Computed values

Within r2SCAN+DMFT at 600 K with no U on the anions, tetragonal K2TlW2Mo2O12 (space group #115) (double counting: following, kelvin: 600, wavelength: 555) is found to have an energy gap of the paramagnetic phase in the DMFT optical-response calculation of 0.0 eV, an optical spectral weight ratio SW_DMFT/SW_band (0.5 eV cutoff) of 91 % and a light transmittance τ_v (metal film, thickness 10 nm, DMFT) of 84 %.
Within r2SCAN+DMFT at 600 K with no U on the anions, monoclinic Hf3Ti5N10 (space group #12) (double counting: following, bands: r2scan, kelvin: 600, wavelength: 5000) is found to have an energy gap of the paramagnetic phase in the DMFT optical-response calculation of 0.0 eV, a 5000 nm optical reflectivity within DMFT of 83 %, an absorption coefficient at a wavelength of 5000 nm from dynamical mean-field theory of 25.8 per μm, an optical spectral weight ratio SW_DMFT/SW_band (0.5 eV cutoff) of 96 %, a share of incident solar energy absorbed by a flat surface in DMFT of 67 % and a light transmittance τ_v (metal film, thickness 10 nm, DMFT) of 64 %.
Ca2Ti3N5 (space group R-3m) (double counting: following, bands: r2scan, kelvin: 600, wavelength: 5000) was studied in r2SCAN+DMFT at 600 K with no U on the anions, where its energy gap of the paramagnetic phase in the DMFT optical-response calculation equals 0.0 eV, its 5000 nm optical reflectivity within DMFT equals 81 %, its absorption coefficient at a wavelength of 5000 nm from dynamical mean-field theory equals 24.5 per μm, its optical spectral weight ratio SW_DMFT/SW_band (0.5 eV cutoff) equals 92 %, its share of incident solar energy absorbed by a flat surface in DMFT equals 67 % and its light transmittance τ_v (metal film, thickness 10 nm, DMFT) equals 58 %.
rhombohedral Mn3FeSi4 (space group #146) (double counting: fixed, bands: r2scan, kelvin: 600, wavelength: 5000) was studied in r2SCAN+DMFT at 600 K with a fixed double counting, where its energy gap of the paramagnetic phase in the DMFT optical-response calculation equals 0.0 eV, its 5000 nm optical reflectivity within DMFT equals 77 %, its absorption coefficient at a wavelength of 5000 nm from dynamical mean-field theory equals 19.1 per μm, its optical spectral weight ratio SW_DMFT/SW_band (0.5 eV cutoff) equals 89 %, its share of incident solar energy absorbed by a flat surface in DMFT equals 53 % and its light transmittance τ_v (metal film, thickness 10 nm, DMFT) equals 30 %.
Mn2NTe (space group P4/nmm) (double counting: fixed, bands: r2scan, kelvin: 600, wavelength: 5000) was studied in r2SCAN+DMFT at 600 K with no U on the anions and a fixed double counting, where its energy gap of the paramagnetic phase in the DMFT optical-response calculation equals 0.0 eV, its 5000 nm optical reflectivity within DMFT equals 71 %, its absorption coefficient at a wavelength of 5000 nm from dynamical mean-field theory equals 15.7 per μm, its optical spectral weight ratio SW_DMFT/SW_band (0.5 eV cutoff) equals 67 %, its share of incident solar energy absorbed by a flat surface in DMFT equals 55 % and its light transmittance τ_v (metal film, thickness 10 nm, DMFT) equals 41 %.
Within r2SCAN+DMFT at 600 K with no U on the anions and a fixed double counting, rhombohedral Zn6Mn5Ge3N14 (space group #146) (double counting: fixed, bands: r2scan, kelvin: 600, wavelength: 5000) is found to have an energy gap of the paramagnetic phase in the DMFT optical-response calculation of 0.0 eV, a 5000 nm optical reflectivity within DMFT of 74 %, an absorption coefficient at a wavelength of 5000 nm from dynamical mean-field theory of 16.5 per μm, an optical spectral weight ratio SW_DMFT/SW_band (0.5 eV cutoff) of 91 %, a share of incident solar energy absorbed by a flat surface in DMFT of 64 % and a light transmittance τ_v (metal film, thickness 10 nm, DMFT) of 51 %.
Within r2SCAN+DMFT at 600 K with no U on the anions, rhombohedral Ni10Si2AsO16 (space group #166) (double counting: following, bands: r2scan, kelvin: 600, wavelength: 5000) is found to have an energy gap of the paramagnetic phase in the DMFT optical-response calculation of 0.0 eV, a 5000 nm optical reflectivity within DMFT of 63 %, an absorption coefficient at a wavelength of 5000 nm from dynamical mean-field theory of 10.7 per μm, an optical spectral weight ratio SW_DMFT/SW_band (0.5 eV cutoff) of 8 %, a solar absorptivity of the planar metal surface from dynamical mean-field theory of 89 % and a light transmittance τ_v (metal film, thickness 10 nm, DMFT) of 93 %.
Within r2SCAN+DMFT at 600 K with no U on the anions, orthorhombic GeRu3O8 (space group #47) (double counting: following, bands: r2scan, kelvin: 600, wavelength: 633) (remark: as a metal, which may be false) is found to have an energy gap of the paramagnetic phase in the DMFT optical-response calculation of 0.0 eV, a 633 nm optical reflectivity within DMFT of 17 %, an absorption coefficient at a wavelength of 633 nm from dynamical mean-field theory of 17.1 per μm, an optical spectral weight ratio SW_DMFT/SW_band (0.5 eV cutoff) of 91 %, a solar absorptivity of the planar metal surface from dynamical mean-field theory of 59 % and a light transmittance τ_v (metal film, thickness 10 nm, DMFT) of 71 %.